Simulation summary

* Nb3Ru in P4/mmm, V(Ru)^0, 32-atom supercell, Ru-rich conditions: DFT-HSE06 (remark: doubtful: it includes the strain energy of another functional's geometry) formation energy 4.16 eV